* Ti2O3(150) surface in Immm: r2SCAN meta-GGA specific surface energy 1.25 J/m2
* Ca16Bi12Sc15TaS20(01-18) surface in R3m: RPBE DFT (RPBE) adsorption energy for H* -0.23 eV
* CdBeSiTe4 in I-4: r²SCAN+rVV10 formation energy from the elements -0.29 eV atom⁻¹
* BaMgF4 in Cmc21, (010) surface: r²SCAN+rVV10 specific surface energy 0.48 J/m2
* SrMnGe in P4/nmm, pair: Ge Mn: a learned potential energy cost of the most favorable two-atom site exchange from a machine learning interatomic potential, in cells relaxed by that potential and not by DFT 2.57 eV, MLIP energy of the most stable alternative ordering relative to the crystal (smallest cells, or any cell if clearly below the crystal, relaxed with the MLIP but not DFT) 284 meV per atom
* Hf26Ta4Mo2C19N13 in P4/mmm: r2SCAN meta-GGA K0 267 GPa
* YAl2C2 in P63/mmc: r2SCAN meta-GGA atomic volume 13.8 Å3/atom
* Cu2SiSeS2 in Cmc21, H interstitial: r²SCAN, against HSE06's band edges donor level below the CBM 1.39 eV, EA − EV 0.83 eV, deepest defect level measured from the nearest band edge 0.83 eV, formation energy of H_i⁺ at the VBM 0.95 eV
* PdTl2In in Cmce: r2SCAN meta-GGA atomic volume 24.4 Å3/atom
* Li3Mg2Be2Al3S10 in P21: r2SCAN meta-GGA K0 57 GPa
* Ge3Si3AsN7 in P31c: HSE06 hybrid DFT calculated energy band gap 4.01 eV
* Cr2Te4O11 in P21/c: r2SCAN meta-GGA magnetic moment per atom 0.00 μB per atom
* Ni16AlSi7O32 in Cm: r²SCAN+U K0 161 GPa
* Cd14TiTe16 in P-421m: r²SCAN+rVV10 K0 36 GPa
* CaMg2P2 in P-3m1: a search for surface states (r²SCAN) calculated portion of the bandgap spanned by surface states 0.00 eV, calculated in-gap extent of occupied surface states above the bulk VBM 0.00 eV, calculated extension of empty surface states into the gap from the conduction band edge 0.00 eV
* Er6AuAl5O18 in P21: r²SCAN0 density ρ 8.72 g cm⁻³